Relaxed structures from a DFT study of F on O's site in a stack of amorphous HfO2 and amorphous SiO2 between TiN(001) electrodes with 1.7 more O per nm²

They can include metastable forms and reference structures, such as a clean host or a free molecule. Learned potentials proposed many of the starting structures, and made any amorphous part.

A periodic cell (Hf35N65O122Si24Ti65), relaxed in HSE06:
311
Lattice="10.79 0 0 0 10.79 0 -0.2897 2.055 31.5144" pbc="T T T"
N 10.547 1.112 0.024
N 3.931 1.897 0.036
N 5.545 4.384 0.033
N 0.561 7.689 0.02
N 8.867 9.359 0.044
N 6.377 0.247 0.056
N 8.056 2.719 0.118
Ti 3.475 4.005 0.148
N 9.696 5.235 0.11
N 7.191 6.824 0.109
N 4.677 8.511 0.074
N 2.257 10.184 0.055
Ti 4.32 10.568 0.089
Ti 5.945 2.267 0.185
Ti 1.033 5.656 0.156
Ti 5.08 6.461 0.162
Ti 2.643 8.078 0.156
Ti 10.567 1.044 2.041
N 1.809 1.48 2.049
Ti 6.4 0.243 2.143
N 8.468 0.645 2.09
Ti 3.864 1.865 2.117
N 5.981 2.301 2.121
Ti 8.12 2.722 2.122
N 10.127 3.136 2.076
Ti 1.347 3.477 2.145
N 3.477 3.957 2.111
N 7.631 4.778 2.103
Ti 9.638 5.221 2.108
N 0.971 5.615 2.102
Ti 3.059 6.024 2.082
N 5.143 6.455 2.119
Ti 7.254 6.856 2.122
N 9.286 7.29 2.094
N 2.628 8.115 2.103
N 6.809 8.946 2.082
Ti 8.87 9.363 2.125
N 0.146 9.786 2.054
Ti 2.201 10.244 2.127
N 4.317 10.603 2.105
Ti 5.619 4.381 2.17
Ti 0.512 7.719 2.154
Ti 4.753 8.548 2.158
N 10.536 1.061 4.186
Ti 1.843 1.48 4.232
N 3.884 1.88 4.222
Ti 5.964 2.263 4.166
N 8.042 2.716 4.218
N 1.396 3.544 4.189
Ti 3.475 3.999 4.192
N 5.553 4.378 4.211
N 9.695 5.204 4.221
Ti 1.023 5.634 4.17
N 3.059 6.046 4.219
Ti 5.079 6.468 4.186
N 7.214 6.865 4.222
N 0.563 7.711 4.201
Ti 2.61 8.073 4.198
N 4.723 8.523 4.216
Ti 6.847 8.974 4.215
N 8.88 9.354 4.189
Ti 0.116 9.783 4.222
N 2.228 10.189 4.216
Ti 4.34 10.588 4.225
N 6.393 11.007 4.211
Ti 8.444 0.628 4.29
Ti 10.107 3.112 4.287
Ti 7.612 4.788 4.299
Ti 9.314 7.297 4.303
Ti 1.358 3.521 6.242
Ti 5.59 4.383 6.246
N 8.452 0.642 6.333
Ti 10.571 1.072 6.338
N 1.805 1.471 6.304
Ti 3.842 1.891 6.345
N 5.959 2.293 6.309
Ti 8.027 2.746 6.32
N 10.1 3.117 6.325
N 3.466 3.966 6.273
N 0.981 5.62 6.3
N 5.143 6.451 6.291
Ti 0.569 7.709 6.254
N 2.649 8.113 6.301
Ti 4.734 8.526 6.261
Ti 8.878 9.345 6.269
N 0.151 9.776 6.349
Ti 2.245 10.195 6.286
N 4.301 10.597 6.298
Ti 6.345 10.999 6.288
N 7.625 4.784 6.358
Ti 9.686 5.181 6.351
Ti 3.087 6.032 6.369
Ti 7.196 6.832 6.353
N 9.292 7.275 6.364
N 6.813 8.943 6.357
Ti 1.81 1.52 8.344
Ti 10.128 3.058 8.321
N 1.371 3.533 8.338
Ti 3.467 4.015 8.326
N 5.541 4.377 8.318
N 4.763 8.55 8.326
Ti 4.392 10.521 8.272
Ti 8.39 0.581 8.368
Ti 5.924 2.277 8.374
Ti 7.515 4.727 8.368
Ti 1.059 5.623 8.355
Ti 5.07 6.479 8.365
Ti 9.371 7.352 8.356
N 0.572 7.721 8.36
Ti 2.605 8.101 8.377
Ti 6.852 9.004 8.444
N 8.89 9.342 8.384
Ti 0.091 9.782 8.421
N 6.352 11.003 8.407
N 10.525 1.041 8.503
N 3.873 1.868 8.471
N 7.988 2.708 8.522
N 9.729 5.181 8.49
N 3.06 6.062 8.471
N 7.213 6.859 8.524
N 2.273 10.163 8.552
O 2.826 8.109 10.332
O 1.811 1.387 10.353
O 5.817 2.405 10.38
O 3.367 4.045 10.391
O 8.427 11.443 10.424
O 7.761 4.769 10.501
O 0.974 5.815 10.458
O 5.107 6.444 10.463
O 0.161 9.871 10.477
O 9.924 2.982 10.561
Hf 9.913 5.007 10.637
O 9.23 7.028 10.613
O 7.105 8.894 10.595
Hf 3.773 2.122 10.651
Hf 3.093 6.037 10.684
Hf 7.035 6.859 10.701
Hf 2.205 9.942 10.947
Hf 7.701 2.594 10.998
Hf 10.605 1.042 11.056
O 4.006 10.865 11.343
Hf 7.756 10.248 12.03
Hf 10.465 7.613 12.144
O 1.499 8.453 12.361
O 6.735 1.262 12.493
O 1.2 11.276 12.518
O 9.28 1.213 12.6
O 3.639 2.259 12.683
O 10.244 5.469 12.675
O 2.859 5.775 12.692
O 7.957 3.54 12.822
O 7.031 6.763 12.811
O 9.253 9.045 12.773
O 6.032 9.653 13.001
O 5.157 4.416 13.194
Hf 4.804 11.379 13.307
Hf 6.869 4.936 13.828
O 1.352 3.316 13.891
Hf 2.308 7.388 13.855
Hf 3.369 4.058 13.968
Hf 8.044 1.844 14.144
O -0.115 7.439 14.143
O 4.137 7.977 14.111
Hf 6.128 8.043 14.243
Hf 1.791 1.24 14.318
O 3.274 10.504 14.316
Hf -0.02 4.712 14.54
O 8.187 10.541 14.457
Hf 9.786 9.175 14.892
O 3.632 2.15 15.007
O 9.659 3.036 15.05
O 1.821 5.722 14.992
O 0.159 10.887 15.01
O 5.986 11.752 14.999
O 6.813 3.342 15.201
O 6.026 6.251 15.224
O 8.558 5.333 15.505
O 7.993 8.204 15.47
O 1.776 8.502 15.516
O 4.175 4.339 15.855
O 5.581 9.22 15.861
Hf 3.576 9.295 16.094
O 8.235 1.561 16.282
O 1.331 2.011 16.324
Hf 5.132 2.408 16.303
Hf 7.131 10.47 16.348
O 3.509 7.146 16.641
Hf 10.284 1.191 16.654
Hf 8.277 3.64 16.738
O 0.09 5.246 16.675
O 10.309 7.921 16.745
Hf 1.432 6.871 16.825
Hf 4.996 5.811 16.903
Hf 8.571 6.825 16.925
O 9.223 10.147 16.929
O 3.254 10.95 17.036
O 6.282 3.959 17.555
O 6.148 11.763 17.624
O 6.692 6.873 17.703
O 9.869 2.852 17.772
Hf 2.294 1.582 18.073
O 4.113 2.632 18.136
O 8.736 5.09 18.248
O 6.994 9.449 18.215
O 0.505 11.097 18.189
O 1.449 8.489 18.284
Hf 10.314 9.247 18.47
Hf 0.124 4.353 18.584
O 1.623 5.847 18.646
O 4.147 9.038 18.696
O 4.502 6.254 18.827
O 9.09 7.548 19.031
O 1.533 3.165 19.095
Hf 5.757 7.999 19.127
Hf 5.851 3.095 19.343
O 7.559 2.142 19.408
Hf 7.034 11.043 19.455
Hf 2.51 9.165 19.821
O 9.008 10.368 19.991
O 2.705 11.332 19.961
Hf 2.958 5.721 20.135
Hf 8.45 5.972 20.157
O 5.293 12.039 20.195
O 0.43 9.315 20.453
O 7.07 4.392 20.551
O 10.189 4.834 20.556
O 4.618 4.496 20.657
O 6.327 6.725 20.67
O 6.313 9.415 20.696
O 3.02 7.551 20.779
Si 3.91 11.718 20.966
Si 5.91 5.273 21.299
Si 10.007 10.057 21.252
O 1.751 5.081 21.598
O 4.129 10.271 21.706
O 3.729 2.156 21.995
Si 0.301 4.55 21.973
O 10.584 11.335 22.008
O 8.429 6.258 22.077
Si 5.672 9.837 22.11
O 0.32 2.983 22.338
O 9.289 9.096 22.341
O 6.506 11.152 22.576
O 5.783 5.206 22.891
Si 0.424 1.571 23.07
O 10.39 5.22 23.27
O 5.63 8.749 23.285
O 1.958 11.951 23.416
Si 8.942 5.902 23.549
Si 3.359 1.926 23.579
O 6.569 2.807 23.567
O 0.641 8.465 23.668
Si 9.817 8.656 23.821
Si 6.215 12.061 23.906
Si 6.423 4.333 24.112
O 3.18 9.196 24.08
O 4.614 11.889 24.196
O 9.125 7.3 24.332
O 7.895 4.958 24.364
O 3.201 3.231 24.505
Si 4.604 8.564 24.519
O 10.475 12.213 24.496
O 4.322 7.009 24.843
Si 1.753 8.885 24.769
O 9.547 9.811 24.906
O 7.086 11.482 25.093
O 5.418 4.303 25.388
O 1.246 10.219 25.499
Si -0.216 10.922 25.494
Si 3.876 3.943 25.811
O 1.958 7.668 25.821
O 5.131 9.192 25.912
O 2.979 5.244 26.135
Si 3.291 6.797 26.099
Si 7.173 11.568 26.713
O 7.89 2.188 27.009
O 10.272 11.348 26.987
O 3.791 3.131 27.192
O 7.881 10.193 27.19
O 5.645 11.716 27.235
O 4.007 7.373 27.441
Si 4.925 8.719 27.472
O 8.226 4.789 27.625
O 8.681 7.479 27.641
O 1.723 12.444 27.661
O 10.196 3.004 27.866
Si 8.597 3.248 28.015
Si 7.915 8.861 28.135
Si 0.148 12.367 28.06
O 6.329 8.453 28.175
O 4.177 9.883 28.33
Si 2.85 2.552 28.395
Si 8.546 6.104 28.55
Si 5.01 11.263 28.649
O 3.944 12.386 29.235
O 2.1 3.504 29.429
O 8.102 2.897 29.506
O 9.802 5.629 29.475
O 8.671 9.252 29.503
O -0.057 11.799 29.532
O 7.345 6.479 29.575
O 6.24 11.03 29.621
Ti 8.14 2.735 31.314
Ti 1.671 3.561 31.309
Ti 9.902 5.235 31.279
Ti 8.966 9.324 31.293
Ti 7.262 6.789 31.365
N 2.778 8.103 31.442
Ti -0.144 11.787 31.359
N 1.137 5.604 31.507
Ti 6.527 11.055 31.462
